Computed values

compound; method; carbon–iodine distance across the broken bond in the product [angstrom]; Mayer bond order (MBO) of the cleaved C–I bond in the product; d(Mo–C) of the new bond in the product [angstrom]; product Mayer bond order for the newly created Mo–C bond; d(Mo–I) of the new bond in the product [angstrom]; product Mayer bond order for the newly created Mo–I bond
gas-phase oxidative addition MoHCp(CO)2 + CH3CH2I → MoH(C2H5)CpI(CO)2; ωB97X-D3(BJ); 3.22; 0.00; 2.26; 0.96; 2.77; 0.98
homogeneous gas reaction in which MoBr4 oxidatively adds CH3CH2I to afford Mo(C2H5)Br4I; ωB97X-D3(BJ); 2.90; 0.06; 2.21; 0.90; 2.70; 1.19